DFT results

bare (100)-oriented VN surface, recoil ejection of V from the surface, V recoil perpendicular to and away from the surface, site 0.33 Å below the outermost atom, 5 V–N surface bonds, cell area 0.67 nm², 0 K by r2SCAN → mean V-N bond length between it and the substrate before the kick 2.03 Å, net atomic charge from Bader analysis of the V atom about to be kicked 1.62 e, mean Bader charge on the bonded N neighbors before the kick -1.59 e